1. TiW₃Fe₄ (space group Im-3m, cubic): DFT (r2SCAN) K0 180 GPa
2. NiRhTe₄ (space group P2₁/c, monoclinic): DFT (r2SCAN) K0 78 GPa
3. Zn6FeRhO9 (space group P63/mmc): r2SCAN+U K0 169 GPa
4. TiMoO₄F₂ (space group Pm, monoclinic): r2SCAN+rVV10 K0 62 GPa
5. CaCu₃Tc₄O₁₂ (space group Im-3, cubic): r2SCAN+U+rVV10 K0 235 GPa
6. ThFe4Si (space group P3m1): DFT (r2SCAN) K0 119 GPa
7. monazite-type CaSeO4 (space group P21/c): DFT (r2SCAN) K0 54 GPa
8. K₂O (space group Pnma, orthorhombic): DFT-PBEsol K0 26 GPa
9. ZnCo₃S₈ (space group P6₃/mmc, hexagonal): DFT (r2SCAN) K0 99 GPa
10. W₂Ga₂Al₂Si (space group C2/m, monoclinic): DFT (r2SCAN) K0 170 GPa
11. Co₅Ga₈ (space group I-43m, cubic): DFT (LDA) K0 178 GPa
12. Li₃PO₄ (space group I-42m, tetragonal): DFT (r2SCAN) K0 80 GPa
13. BeMn₈SiB₁₀O₂₄Te₂ (space group P-4, tetragonal): r2SCAN+U K0 159 GPa
14. BaFeAs2 (space group Imm2): DFT (r2SCAN) K0 53 GPa
15. HgReCl₆ (space group C2, monoclinic): r2SCAN+rVV10 K0 16 GPa
16. Bi₂SnO₆ (space group P-31c, trigonal): DFT (r2SCAN) K0 133 GPa